HfMn6Ga2Sn4 (P6/mmm) by DFT (r2SCAN) → magnetization 1.03 T, spin polarization ratio at the Fermi level -42 %